First-principles data

Ca4InAuN2 (calcium indium gold nitride) in Amm2, orthorhombic / PET-OMAD-S (machine-learned potential) / arithmetic mean of the Voigt and Reuss shear moduli 25.97 GPa / isotropic Young's modulus in the Voigt–Reuss–Hill (VRH) scheme 67.03 GPa / highest Gamma-point phonon wavenumber of the calculated cell 458.1 cm^-1 / mixing enthalpy with respect to P21/m Ca<sub>2</sub>AuN and P21/m Ca<sub>2</sub>InN 19.47 meV per atom / ν<sub>H</sub> 0.290 / longitudinal sound speed in the polycrystalline material 4.144 km/s